Relaxed structures from a DFT study of the reaction O-H* + O-Ti(OMe)3* → (O)2Ti(OMe)2* + MeOH (later ligand exchange; following O-H* + Ti(OMe)4 → O-Ti(OMe)3* + MeOH; the grafted Ti is bonded to one O and one OH of the surface) on hydroxylated anatase TiO2(001), with 4.7 terminal OH per nm²

They can include metastable forms and reference structures, such as a clean host or a free molecule. Learned potentials proposed many of the starting structures, and made any amorphous part.

A slab (C2H16O80Ti37), relaxed in r2SCAN+rVV10 with the first 63 atoms held:
135
Lattice="11.3252 0 0 0 11.3252 0 0 0 27.5" pbc="T T F"
H 8.209 0.358 6
H 1.219 0.565 6.51
H 5.074 3.08 6.616
O 7.602 0.597 6.709
H 11.316 2.146 6.725
O 0.296 0.587 6.818
O 3.492 0.589 6.821
H 3.692 1.567 6.768
H 7.426 2.144 6.76
O 11.254 3.138 6.788
O 4.137 3.077 6.883
O 7.269 3.125 6.881
O 0.017 5.879 7.621
O 3.733 5.895 7.627
O 7.56 5.909 7.598
O 11.28 9.149 7.622
O 3.805 9.166 7.598
O 7.571 9.197 7.658
Ti 11.31 4.165 8.206
Ti 3.755 10.856 8.22
Ti 7.536 10.867 8.233
Ti 3.772 4.221 8.28
Ti 7.527 4.213 8.252
Ti 11.322 10.812 8.269
Ti -0.001 7.499 8.414
Ti 3.772 7.538 8.405
Ti 7.549 7.511 8.417
O 5.666 11.151 8.643
O 1.909 3.917 8.657
O 9.411 4.004 8.693
O 9.453 11.131 8.65
O 5.644 4.198 8.778
O 5.663 7.532 8.775
O 9.434 7.519 8.785
O 1.884 7.566 8.78
O 1.871 10.9 8.752
O 3.765 3.738 10.233
O 7.541 3.722 10.218
O 11.323 3.737 10.187
O 7.551 11.246 10.197
O 11.315 11.25 10.237
O 3.781 11.277 10.204
O 3.774 7.502 10.328
O 7.546 7.479 10.333
O 11.324 7.494 10.337
Ti 1.874 3.714 10.639
Ti 9.431 3.734 10.633
Ti 5.655 11.305 10.639
Ti 9.438 11.298 10.65
Ti 5.659 3.75 10.664
Ti 1.887 7.501 10.727
Ti 5.658 7.518 10.728
Ti 9.437 7.509 10.728
Ti 1.89 11.271 10.658
O 1.876 1.839 11.058
O 5.665 1.846 11.059
O 9.434 1.844 11.06
O 1.883 5.615 11.093
O 5.657 5.631 11.125
O 9.435 5.617 11.103
O 1.894 9.389 11.119
O 5.66 9.404 11.093
O 9.427 9.398 11.096
O 5.654 11.286 12.605
O 9.432 11.299 12.638
O 1.871 3.72 12.672
O 5.66 3.725 12.696
O 9.438 3.727 12.68
O 1.89 7.504 12.689
O 5.655 7.518 12.695
O 9.42 7.514 12.68
O 1.894 11.294 12.651
Ti 1.889 9.409 13.035
Ti 5.658 9.41 13.028
Ti 9.425 9.418 13.023
Ti 5.66 1.831 13.081
Ti 1.885 1.851 13.111
Ti 9.446 1.869 13.101
Ti 1.874 5.595 13.111
Ti 5.657 5.595 13.128
Ti 9.427 5.606 13.114
O 3.774 9.418 13.431
O 7.54 9.414 13.424
O 11.32 9.411 13.405
O 3.773 1.843 13.533
O 7.561 1.821 13.515
O 11.318 5.629 13.528
O 11.32 1.816 13.552
O 3.763 5.621 13.553
O 7.536 5.613 13.568
O 5.677 1.41 14.97
O 9.441 5.922 15.043
O 1.882 9.432 14.979
O 5.657 9.437 14.986
O 9.432 9.407 14.967
O 1.898 1.663 15.08
O 9.421 1.718 15.105
O 5.637 5.823 15.101
O 1.87 5.854 15.073
Ti 3.771 9.412 15.348
Ti 7.545 9.396 15.347
Ti 11.318 9.433 15.317
Ti 0.006 1.436 15.546
Ti 3.796 1.386 15.504
Ti 7.552 1.381 15.474
Ti 3.764 6.065 15.519
Ti 7.549 6.065 15.548
Ti 11.307 6.126 15.508
O 0.01 7.809 16.115
O 3.75 7.753 16.114
O 7.532 7.774 16.146
O 7.598 11.044 16.136
O 11.304 11.07 16.111
O 3.744 11.034 16.164
O 4.109 2.451 16.9
O 7.165 2.498 16.894
H 4.006 3.449 16.92
H 7.514 4.041 17.002
O 3.693 4.965 16.978
O 7.632 5.031 16.972
O 11.247 5.184 17.021
O 0.053 2.376 17.061
H 6.214 2.483 17.117
H 2.948 4.854 17.612
Ti 0.19 3.816 18.151
O 1.891 4.017 18.785
O 10.301 3.712 19.436
H 3.334 2.725 19.473
H 8.445 4.596 19.482
H 8.456 2.819 19.555
C 2.678 3.513 19.849
C 8.968 3.726 19.887
H 3.285 4.323 20.261
H 2.043 3.11 20.642
H 8.96 3.767 20.978

A slab (C2H16O80Ti37), relaxed in r2SCAN+rVV10 with the first 63 atoms held:
135
Lattice="11.3252 0 0 0 11.3252 0 0 0 27.5" pbc="T T F"
H 8.209 0.358 6
H 1.219 0.565 6.51
H 5.074 3.08 6.616
O 7.602 0.597 6.709
H 11.316 2.146 6.725
O 0.296 0.587 6.818
O 3.492 0.589 6.821
H 3.692 1.567 6.768
H 7.426 2.144 6.76
O 11.254 3.138 6.788
O 4.137 3.077 6.883
O 7.269 3.125 6.881
O 0.017 5.879 7.621
O 3.733 5.895 7.627
O 7.56 5.909 7.598
O 11.28 9.149 7.622
O 3.805 9.166 7.598
O 7.571 9.197 7.658
Ti 11.31 4.165 8.206
Ti 3.755 10.856 8.22
Ti 7.536 10.867 8.233
Ti 3.772 4.221 8.28
Ti 7.527 4.213 8.252
Ti 11.322 10.812 8.269
Ti -0.001 7.499 8.414
Ti 3.772 7.538 8.405
Ti 7.549 7.511 8.417
O 5.666 11.151 8.643
O 1.909 3.917 8.657
O 9.411 4.004 8.693
O 9.453 11.131 8.65
O 5.644 4.198 8.778
O 5.663 7.532 8.775
O 9.434 7.519 8.785
O 1.884 7.566 8.78
O 1.871 10.9 8.752
O 3.765 3.738 10.233
O 7.541 3.722 10.218
O 11.323 3.737 10.187
O 7.551 11.246 10.197
O 11.315 11.25 10.237
O 3.781 11.277 10.204
O 3.774 7.502 10.328
O 7.546 7.479 10.333
O 11.324 7.494 10.337
Ti 1.874 3.714 10.639
Ti 9.431 3.734 10.633
Ti 5.655 11.305 10.639
Ti 9.438 11.298 10.65
Ti 5.659 3.75 10.664
Ti 1.887 7.501 10.727
Ti 5.658 7.518 10.728
Ti 9.437 7.509 10.728
Ti 1.89 11.271 10.658
O 1.876 1.839 11.058
O 5.665 1.846 11.059
O 9.434 1.844 11.06
O 1.883 5.615 11.093
O 5.657 5.631 11.125
O 9.435 5.617 11.103
O 1.894 9.389 11.119
O 5.66 9.404 11.093
O 9.427 9.398 11.096
O 1.888 11.29 12.646
O 5.65 11.292 12.615
O 9.43 11.296 12.636
O 1.869 3.719 12.669
O 5.661 3.729 12.699
O 9.44 3.728 12.679
O 1.886 7.499 12.696
O 5.662 7.525 12.683
O 9.435 7.509 12.686
Ti 1.886 9.404 13.034
Ti 5.659 9.417 13.025
Ti 9.432 9.416 13.023
Ti 1.868 1.841 13.107
Ti 5.643 1.842 13.091
Ti 9.437 1.866 13.096
Ti 1.877 5.583 13.11
Ti 5.672 5.607 13.118
Ti 9.448 5.602 13.124
O 3.774 9.422 13.424
O 7.544 9.413 13.418
O 11.321 9.413 13.407
O 3.761 1.842 13.534
O 7.549 1.814 13.514
O 11.308 1.817 13.539
O 3.768 5.631 13.536
O 0.007 5.626 13.555
O 7.555 5.618 13.56
O 5.662 1.509 15.007
O 5.653 5.934 15.047
O 1.884 9.433 14.979
O 5.66 9.428 14.98
O 9.433 9.402 14.967
O 1.875 1.621 15.061
O 9.41 1.701 15.092
O 1.903 5.769 15.11
O 9.444 5.848 15.081
Ti 3.772 9.426 15.34
Ti 7.547 9.399 15.336
Ti 11.32 9.41 15.323
Ti 3.767 1.404 15.513
Ti 7.551 1.391 15.472
Ti 11.318 1.408 15.544
Ti 3.762 6.09 15.487
Ti 7.552 6.079 15.535
Ti 11.322 6.074 15.56
O 0.02 7.778 16.109
O 3.753 7.766 16.103
O 7.553 7.779 16.144
O 11.292 11.04 16.122
O 7.574 11.051 16.117
O 3.76 11.044 16.157
O 3.91 2.457 16.934
O 7.249 2.489 16.938
O 0.014 2.355 17.033
H 3.846 3.453 16.989
H 7.479 4.063 17.013
O 4.01 5.025 16.99
O 7.446 5.059 16.984
O 11.306 5.169 17.076
H 6.324 2.424 17.228
H 4.91 5.125 17.337
Ti 0.002 3.745 18.214
O 1.49 3.747 19.167
O 9.846 3.709 19.175
H 3.283 2.855 19.56
H 8.047 2.861 19.629
H 8.084 4.638 19.624
H 3.247 4.626 19.718
C 2.683 3.706 19.891
C 8.645 3.739 19.888
H 2.473 3.609 20.96
H 8.845 3.735 20.963

A slab (C2H16O80Ti37), relaxed in r2SCAN+rVV10 with the first 63 atoms held:
135
Lattice="11.3252 0 0 0 11.3252 0 0 0 27.5" pbc="T T F"
H 8.209 0.358 6
H 1.219 0.565 6.51
H 5.074 3.08 6.616
O 7.602 0.597 6.709
H 11.316 2.146 6.725
O 0.296 0.587 6.818
O 3.492 0.589 6.821
H 3.692 1.567 6.768
H 7.426 2.144 6.76
O 11.254 3.138 6.788
O 4.137 3.077 6.883
O 7.269 3.125 6.881
O 0.017 5.879 7.621
O 3.733 5.895 7.627
O 7.56 5.909 7.598
O 11.28 9.149 7.622
O 3.805 9.166 7.598
O 7.571 9.197 7.658
Ti 11.31 4.165 8.206
Ti 3.755 10.856 8.22
Ti 7.536 10.867 8.233
Ti 3.772 4.221 8.28
Ti 7.527 4.213 8.252
Ti 11.322 10.812 8.269
Ti -0.001 7.499 8.414
Ti 3.772 7.538 8.405
Ti 7.549 7.511 8.417
O 9.453 11.131 8.65
O 5.666 11.151 8.643
O 1.91 3.917 8.657
O 9.411 4.004 8.693
O 5.644 4.198 8.778
O 5.663 7.532 8.775
O 9.434 7.519 8.785
O 1.884 7.566 8.78
O 1.871 10.9 8.752
O 3.765 3.738 10.233
O 7.541 3.722 10.218
O 11.323 3.737 10.187
O 7.551 11.246 10.197
O 11.315 11.25 10.237
O 3.781 11.277 10.204
O 3.774 7.502 10.328
O 7.546 7.479 10.333
O 11.324 7.494 10.337
Ti 1.874 3.714 10.639
Ti 9.431 3.734 10.633
Ti 5.655 11.305 10.639
Ti 9.438 11.298 10.65
Ti 5.659 3.75 10.664
Ti 1.887 7.501 10.727
Ti 5.658 7.518 10.728
Ti 9.437 7.51 10.728
Ti 1.89 11.271 10.658
O 1.876 1.839 11.058
O 5.665 1.846 11.06
O 9.434 1.844 11.06
O 1.883 5.615 11.093
O 5.657 5.632 11.125
O 9.435 5.617 11.103
O 1.894 9.389 11.119
O 5.66 9.404 11.093
O 9.427 9.398 11.096
O 5.649 11.298 12.632
O 9.447 11.282 12.622
O 1.911 3.716 12.665
O 5.632 3.726 12.692
O 9.421 3.723 12.681
O 1.915 7.495 12.699
O 5.671 7.517 12.698
O 9.397 7.521 12.653
O 1.882 11.294 12.654
Ti 1.888 9.41 13.036
Ti 5.668 9.421 13.026
Ti 9.439 9.416 13.028
Ti 1.872 1.853 13.123
Ti 5.644 1.857 13.099
Ti 9.453 1.859 13.073
Ti 1.873 5.589 13.114
Ti 5.659 5.607 13.134
Ti 9.433 5.62 13.092
O 11.324 9.339 13.411
O 3.781 9.42 13.416
O 7.552 9.401 13.431
O 7.531 1.769 13.49
O 11.322 1.809 13.513
O 0.008 5.617 13.49
O 3.771 1.794 13.577
O 7.535 5.579 13.553
O 3.774 5.652 13.567
O 9.444 6.141 14.939
O 9.407 1.571 14.989
O 5.659 9.431 14.978
O 9.437 9.409 14.997
O 1.902 9.487 14.977
O 5.698 1.731 15.103
O 1.852 1.779 15.109
O 1.875 5.666 15.123
O 5.659 5.814 15.13
Ti 0.009 9.334 15.319
Ti 7.552 9.379 15.346
Ti 3.776 9.452 15.322
Ti 7.551 1.377 15.434
Ti 11.295 1.541 15.538
Ti 11.283 5.783 15.511
Ti 3.756 6.069 15.515
Ti 7.59 6.068 15.508
Ti 3.761 1.477 15.559
O 10.847 3.926 15.739
O 0.112 7.68 15.945
O 0.015 11.157 15.972
O 3.746 7.758 16.062
O 3.785 11.09 16.123
O 7.527 11.054 16.107
O 7.502 7.774 16.175
O 8.046 4.952 16.795
O 7.947 2.488 16.932
O 3.793 2.492 17.001
H 3.737 3.481 17.093
O 3.783 5.079 17.093
Ti 9.614 3.884 17.2
O 10.717 2.111 17.323
H 7.195 3.008 17.25
O 10.649 5.605 17.41
H 9.463 7.27 17.746
H 4.427 5.358 17.753
H 10.387 1.41 17.896
C 10.206 6.656 18.26
H 11.061 7.276 18.532
O 9.565 3.789 19.004
H 9.752 6.222 19.152
H 11.147 2.771 19.852
H 11.256 4.537 19.917
C 10.565 3.689 19.982
H 10.101 3.683 20.972

A slab (C2H16O80Ti37), relaxed in r2SCAN+rVV10 with the first 63 atoms held:
135
Lattice="11.3252 0 0 0 11.3252 0 0 0 27.5" pbc="T T F"
H 8.209 0.358 6
H 1.219 0.565 6.51
H 5.074 3.08 6.616
O 7.602 0.597 6.709
H 11.316 2.146 6.725
O 0.296 0.587 6.818
O 3.492 0.589 6.821
H 3.692 1.567 6.768
H 7.426 2.144 6.76
O 11.254 3.138 6.788
O 4.137 3.077 6.883
O 7.269 3.125 6.881
O 0.017 5.879 7.621
O 3.733 5.895 7.627
O 7.56 5.909 7.598
O 11.28 9.149 7.622
O 3.805 9.166 7.598
O 7.571 9.197 7.658
Ti 11.31 4.165 8.206
Ti 3.755 10.856 8.22
Ti 7.536 10.867 8.233
Ti 3.772 4.221 8.28
Ti 7.527 4.213 8.252
Ti 11.322 10.812 8.269
Ti -0.001 7.499 8.414
Ti 3.772 7.538 8.405
Ti 7.549 7.511 8.417
O 5.666 11.151 8.643
O 1.909 3.917 8.657
O 9.411 4.004 8.693
O 9.453 11.131 8.65
O 5.644 4.198 8.778
O 5.663 7.532 8.775
O 9.434 7.519 8.785
O 1.884 7.566 8.78
O 1.871 10.9 8.752
O 3.765 3.738 10.233
O 7.541 3.722 10.218
O 11.323 3.737 10.187
O 7.551 11.246 10.197
O 11.315 11.25 10.237
O 3.781 11.277 10.204
O 3.774 7.502 10.328
O 7.546 7.479 10.333
O 11.324 7.494 10.337
Ti 1.874 3.714 10.639
Ti 9.431 3.734 10.633
Ti 5.655 11.305 10.639
Ti 9.438 11.298 10.65
Ti 5.659 3.75 10.664
Ti 1.887 7.501 10.727
Ti 5.658 7.518 10.728
Ti 9.437 7.509 10.728
Ti 1.89 11.271 10.658
O 1.876 1.839 11.058
O 5.665 1.846 11.059
O 9.434 1.844 11.06
O 1.883 5.615 11.093
O 5.657 5.631 11.125
O 9.435 5.617 11.103
O 1.894 9.389 11.119
O 5.66 9.404 11.093
O 9.427 9.398 11.096
O 5.666 11.285 12.621
O 9.448 11.302 12.637
O 1.873 3.72 12.672
O 5.684 3.72 12.695
O 9.416 3.721 12.674
O 1.906 7.513 12.656
O 5.638 7.51 12.699
O 9.39 7.509 12.69
O 1.89 11.286 12.656
Ti 1.877 9.415 13.039
Ti 5.647 9.409 13.027
Ti 9.423 9.424 13.025
Ti 5.679 1.837 13.091
Ti 1.912 1.862 13.106
Ti 9.467 1.873 13.111
Ti 1.848 5.623 13.084
Ti 5.65 5.593 13.134
Ti 9.404 5.606 13.112
O 3.765 9.382 13.44
O 7.532 9.398 13.414
O 11.315 9.354 13.406
O 3.805 1.791 13.505
O 7.589 1.778 13.54
O 3.752 5.58 13.548
O 11.286 5.635 13.478
O 0.011 1.799 13.559
O 7.515 5.635 13.577
O 1.842 6.106 14.943
O 5.688 1.571 15.026
O 1.875 9.389 15.003
O 5.653 9.42 14.986
O 9.415 9.515 14.961
O 1.957 1.727 15.052
O 5.606 5.749 15.126
O 9.426 5.757 15.083
O 9.451 1.832 15.16
Ti 3.762 9.331 15.35
Ti 7.539 9.407 15.327
Ti 11.302 9.378 15.311
Ti 3.819 1.346 15.501
Ti 7.589 1.423 15.505
Ti 0.042 1.604 15.549
Ti 11.293 5.847 15.479
Ti 3.697 5.984 15.481
Ti 7.519 6.037 15.563
O 0.294 3.986 15.795
O 11.192 7.728 15.94
O 0.008 11.214 15.954
O 3.784 7.682 16.137
O 7.56 7.765 16.096
O 3.751 10.996 16.119
O 7.563 11.076 16.112
O 3.164 4.716 16.695
O 3.942 2.302 17.037
O 7.291 2.487 16.995
H 3.992 3.283 17.006
O 7.57 5.064 17.029
H 7.537 4.072 17.091
Ti 1.502 4.02 17.265
O 0.63 2.168 17.359
H 6.406 2.369 17.372
O 0.561 5.702 17.445
H 1.782 7.331 17.824
H 1.007 1.494 17.935
C 0.996 6.748 18.31
H 0.146 7.393 18.531
O 1.696 3.884 19.055
H 1.389 6.307 19.227
H 0.343 2.682 20.047
C 0.858 3.643 20.152
H 0.097 4.427 20.234
H 1.453 3.629 21.068
